Calculated properties

When the ligand transfer O* + CCl4 → O-CCl3* + Cl*, which hands Cl to a top In atom (originally bonded to 5 O) on clean bixbyite In2O3(111) (surface unit cell of 1.78 nm²) is calculated with rev-vdW-DF2//r²SCAN+rVV10 (remark: not checked against measurements), the adsorption energy before reaction (negative if bound) is -0.66 eV.